Task: estimate the DD-r²SCAN result for the point defect Hg<sub>Si</sub> in 4H-SiC (at a hexagonal (h) Si lattice site, total spin moment 2 μB in the 0 charge state and 1 μB in the -1 charge state).
Answer: transition level above valence band (0/-1) 1.22 eV and transition level below conduction band (0/-1) 2.28 eV

Q: What does HSE06 on r²SCAN geometries give for an In atom (bonded to 6 O; 3.92 Å from the defect) at an O vacancy (charge +2; the missing O was bonded to 3 In; nearest metals In at 1.9 Å, In at 2.3 Å, In at 2.3 Å, Ga at 3.0 Å and Ga at 3.5 Å) in amorphous InGaZnO4 (cooled at 3 K/ps) (remark: such values missed their lab check, which had only other elements; a learned potential made the glass; the sign means little, as η is near 1)?
A: The quadrupole coupling C_Q of ¹¹⁵In is -211 MHz.

Q: What does r2SCAN meta-GGA give for the N<sub>S</sub>–P<sub>S</sub> pair in 2H-MoS<sub>2</sub> (2H stacking, cell parameters taken from experiment, defect charge 0)?
A: The Bader charge of Mo (mean over 3 atoms 1.9 Å from the defect's centre) is 1.33 e, the Bader charge of S (mean over 6 atoms 3.4 Å from the defect's centre) is -0.64 e, the Bader charge of S (mean over 5 atoms 3.7 Å from the defect's centre) is -0.64 e and the Bader charge of Mo (mean over 5 atoms 4.9 Å from the defect's centre) is 1.24 e.

Task: estimate the ωB97X-D3(BJ) result for gaseous InFBr2⁻ (doublet, anion of: dibromofluoroindium).
Answer: zero-point energy 0.073 eV